{"formula": "gas-phase dissociative electron attachment e⁻ + IrCp(CO)(NMe3) → IrCp(CO)⁻ + NMe3", "xc": "PBE0-D3(BJ)//ωB97X-D3(BJ)", "remark": "not checked against measurements", "thermochemical threshold Eth(0 K) [eV]": 0.11}
{"formula": "gas-phase dissociative ionization e⁻ + Cu(nacnac)(PH3) → Cu(nacnac) + PH3⁺ + 2 e⁻", "case": "nacnac: N,N'-dimethyl-2,4-pentanediiminato", "xc": "r²SCAN-D4//ωB97X-D3(BJ)", "remark": "not checked against measurements", "thermochemical threshold Eth(0 K) [eV]": 11.01}